Computed values

elementary step CH2NH* + * → CH2N* + H* on W(110); harmonic transition-state theory on optB88-vdW//rev-vdW-DF2 (remark: the same calculation in rev-vdW-DF2 missed its lab check on barriers); log10 of the rate constant of the forward reaction in s⁻¹ at 200 °C: 3.9; log10 of the rate constant of the forward reaction in s⁻¹ at 300 °C: 5.5; log10 of the rate constant of the forward reaction in s⁻¹ at 400 °C: 6.7; log₁₀(k_−1/s⁻¹), reverse step, per site with θ = 1 for each reacting adsorbate, T = 300 °C: -1.0; log10 of the fraction of gas-phase collisions with the surface that lead to reaction at 300 °C: 0.0
amorphous InGaZnO4 with a low mass density of 5.24 g cm⁻³, O atom (bonded to 1 In, 1 Ga and 1 Zn at 1.87 to 2.24 Å), undefected host, quenched structure no. 5; HSE06 on r²SCAN geometries (remark: such values missed their lab check; a learned potential made the glass); ¹⁷O quadrupolar coupling constant C_Q: 4.94 MHz
4H-CSi, N_C–N_i complex, 4H polytype, charge 0, Cs symmetry, local vibrational mode: the 2nd highest of 5; r2SCAN meta-GGA; harmonic frequency ω: 1076 cm-1; harmonic vibrational wavenumber after double ¹⁴N → ¹⁵N substitution of the defect's two N atoms: 1049 cm-1
surface step NH3* + O* → NH2* + OH* on the (111) face of molybdenum; harmonic transition-state theory on optB88-vdW//rev-vdW-DF2 (remark: the same calculation in rev-vdW-DF2 missed its lab check on barriers); log10(kf/s⁻¹) at 200 °C, per site at unit coverages: 10.5; log10(kf/s⁻¹) at 300 °C, per site at unit coverages: 10.8; log10(kf/s⁻¹) at 400 °C, per site at unit coverages: 10.9; log₁₀(k_−1/s⁻¹), reverse step, per site with θ = 1 for each reacting adsorbate, T = 300 °C: 10.2
dissociative attachment process e + InH2(PH3) → H⁻ + InH(PH3) in the gas phase; PBE0-D3(BJ)//ωB97X-D3(BJ) (remark: not checked against measurements); minimum energy thermochemically required for the reaction at 0 K: 0.97 eV
substrate-free HfO2 film 6 cation layers thick, cut parallel to the (100) plane of the monoclinic P21/c crystal, 2x1 slab supercell without adsorbates; r²SCAN+rVV10 (remark: not checked against measurements); cation layer 1 effective coordination number (layers numbered from the surface, mean of top and bottom): 5.3; cation layer 2 effective coordination number (layers numbered from the surface, mean of top and bottom): 6.7; cation layer 3 effective coordination number (layers numbered from the surface, mean of top and bottom): 6.8
fluorine on the nitrogen site in freestanding monolayer h-BN; rev-vdW-DF2 (remark: the conduction band edge is a weakly bound state; such values missed their lab check); (+2/+1) double donor level below the conduction band: 5.11 eV; (+1/0) donor level below the conduction band: 5.03 eV; (0/-1) acceptor level below the conduction band: -0.14 eV
Gd-doped polar orthorhombic Hf0.5Zr0.5O2 (Pca2₁) with Gd on 12.5% of cation sites and charge-compensating vacancies on 3.12% of O sites, (001) film, 0% epitaxial strain, one Hf14Zr14Gd4O62 SQS supercell; r²SCAN+rVV10; effective coordination number of gadolinium: 6.8; average first-shell bond length of Gd: 2.320 angstrom; effective coordination number of hafnium: 6.5; average first-shell bond length of Hf: 2.122 angstrom; effective coordination number of zirconium: 6.6; average first-shell bond length of Zr: 2.144 angstrom